Computed values

## amorphous InGaZnO4 cooled from the melt at 270 K/ps, O atom (bonded to 3 In and 1 Zn; 3.16 Å from the defect) at interstitial H (charge +1; as a hydroxyl; nearest metals Zn at 2.4 Å, In at 2.6 Å, Ga at 2.6 Å, In at 2.8 Å and In at 2.9 Å)
HSE06 on r2SCAN geometries results
remark: such values missed their lab check; a learned potential made the glass
electric quadrupole coupling constant C_Q of the O-17 nucleus: -2.53 MHz